We ran LAK on r2SCAN+rVV10 geometries on HfS2 (P-3m1) with 2.08% Nb substitution for Hf (3.1×10²⁰ cm⁻³) (bulk layered crystal, periodic array of neutral dopants, at the undoped r2SCAN+rVV10 lattice, site symmetry 2/m, no spin-orbit coupling) (remark: not checked against measurements; another form is close in energy, and other methods may prefer it) and found that its calculated mean energy of the lowest majority-spin Nb d level in the gap (above the valence band edge) is 0.76 eV, its calculated bottom of the lowest majority-spin Nb d level in the gap (above the valence band edge) is 0.68 eV, its calculated top of the lowest majority-spin Nb d level in the gap (above the valence band edge) is 0.80 eV, its filling of the lowest majority-spin Nb d level in the gap is 100 % and its share on Nb of the lowest majority-spin Nb d level in the gap is 62 %.